Calculated properties

We ran DFT (PBEsol) on the neutral phosphorus vacancy (site 4 of 4) in monoclinic Ga2In5P4As3 (space group Cm) (42-atom cell, chemical potentials of the pure elements) and found that its defect formation enthalpy ΔHf is 2.60 eV.
We ran hybrid DFT (HSE06) on a (010)-oriented surface of orthorhombic BiAg5Pd6 (space group Cmmm) (6.2 Å thick) and found that its WF is 4.65 eV.